{"compound": "MgCd6Se3Te4", "space_group": "R3m", "system": "Bi substituting for Cd (site 5 of 6), 1 in 18", "method": "PBEsol", "remark": "doubtful", "substitution energy [eV]": 1.60}
{"compound": "Cd3STe2", "space_group": "P1", "system": "P substituting for Te (site 1 of 4), 1 in 8", "method": "PBEsol+D3(BJ)", "remark": "doubtful: it includes the strain energy of another functional's geometry", "substitution energy [eV]": 0.96}
{"compound": "zirconium monosulfide (ZrS)", "space_group": "P4/nmm, tetragonal", "system": "P-for-S substitution (P_S), 1 out of 16", "method": "r2SCAN", "substitution energy [eV]": 0.44}
{"compound": "ordered In0.25Ga0.25Al0.5P", "space_group": "P2221, orthorhombic", "system": "Se-for-P substitution (Se_P) (next to 4 Al), 1 out of 16", "method": "SevenNet-l3i5+D3(BJ) (machine-learned potential)", "substitution energy [eV]": -0.54}